Calculations on hexagonal Co(10-10) deposited on β-Lu2Si2O7(110) with r2SCAN+rVV10 yield a shortest distance across of 2.09 Å and an interface dipole of 1.01 eV.
Calculations on Ca(BF4)2 in I41/acd with r2SCAN yield a theoretical band gap of 9.13 eV.
With r2SCAN+rVV10 with HSE06 band edges, we obtain for the tetragonal TaO2(101)/rhombohedral Al2O3(0001) interface, fit 4 (remark: this method failed a lab check: a barrier's change between two metals on one substrate) an electron barrier of 3.71 eV and a hole barrier of 4.48 eV.
With PBEsol, we obtain for the Al3Rh2NiY3 (11-21) surface in No. 189 (without spin polarization) a surface energy of 1.46 J/m².
Calculations on P63/mmc PtSn(10-10) on Pm-3m BaZrO3(100) with r2SCAN+rVV10 yield a shortest distance across of 2.23 Å and an interface dipole of 1.35 eV.
With r2SCAN with HSE06 band edges, we obtain for ScAs in contact with Si(111) (remark: this method failed a lab check: a barrier's change between two nitrides or other such compounds on Si or Ge) an electron barrier of 0.0771 eV and a hole barrier of 1.04 eV.
With r2SCAN+rVV10, we obtain for Pm-3m SrTiO3(100) on I4/mmm BaO2(001) a work of separation of 1.47 J/m², a shortest distance across of 2.05 Å and an interface dipole of 0.897 eV.
Calculations on MAX-phase Ti2AlN(0001) deposited on ferroelectric orthorhombic HfO2(100) with r2SCAN+rVV10 (remark: this method failed a lab check: work of separation) yield a work of separation of 3.20 J/m².